DFT results

Q: What does one-shot HSE06 on r2SCAN+rVV10 orbitals and geometries give for a substrate-free Hf₀.₅Zr₀.₅O₂ film 8 cation layers thick, cut parallel to the (100) plane of the tetragonal P42/nmc crystal (indexed on a 3.6 × 3.6 × 5.2 Å cell, Hf and Zr in alternate planes, with 3 NH3 taken up on each face per 37 Å² cell) (remark: this method missed its lab check; some molecules are loosely bound and turn easily; sensitive to the arrangement of H; the k-mesh can miss a band edge)?
A: The ionisation energy (from the bulk band edge, mean of both faces) is 6.21 eV.